polar orthorhombic hafnium dioxide in Pca21, complex formed by a La dopant on a Hf site and a Ta dopant on a Hf site (LaHf–TaHf), charge state -3, total spin 1/2, approximate point group C1 | HSE06 (remark: the electron may be partly the host's own) | combined contribution of all hafnium atoms to the net spin magnetisation: 0.16 electrons | combined contribution of all lanthanum atoms to the net spin magnetisation: 0.00 electrons | combined contribution of all oxygen atoms to the net spin magnetisation: 0.27 electrons | combined contribution of all tantalum atoms to the net spin magnetisation: 0.57 electrons